Computed values

| crystal | theory | result |
|---|---|---|
| 10 µm of 3C-GaN, doped to 1e16 cm⁻³ | Quantum ESPRESSO (PBE) | BV 477 V; log10 of the tunneling current density at breakdown -3.81 A/cm²; field at which the electron impact ionization coefficient reaches 10⁴ cm⁻¹ 1.59 MV/cm; v_drift of electrons at breakdown 1.24 10⁷ cm/s; impact ionization (II) threshold for holes 2.80 eV |
| 10 µm of 3C-C, doped to 5e15 cm⁻³ | PBE bands corrected to HSE06 with PBE electron-phonon scattering, in energy-diffusion and device equations | BV 1910 V |
| 6-µm-thick 2H-SiC drift layer doped to 1 × 10¹⁶ cm⁻³ | VASP (PBE) | BV 689 V; v_drift of electrons at breakdown 1.17 10⁷ cm/s; impact ionization (II) threshold for holes 3.66 eV |
| 20-micron 4H-BN layer with 4E15/cm³ doping | Quantum ESPRESSO (PBE) | BV 8170 V; field at which the electron impact ionization coefficient reaches 10⁴ cm⁻¹ 8.97 MV/cm; impact ionization (II) threshold for holes 7.05 eV |
| 20 µm of 2H-AlGaN2, doped to 4e15 cm⁻³ | VASP (PBE) | BV 4170 V; peak electric field at breakdown 2.91 MV/cm; log10 of the tunneling current density at breakdown -6.07 A/cm²; impact ionization (II) threshold for holes 4.01 eV |
| doped In4AsP3 layer (d = 0.95 µm, N = 1·10¹⁵ cm⁻³) | VASP (mBJ) | BV 42.3 V; log10 of the tunneling current density at breakdown -12.1 A/cm²; v_drift of electrons at breakdown 0.512 10⁷ cm/s |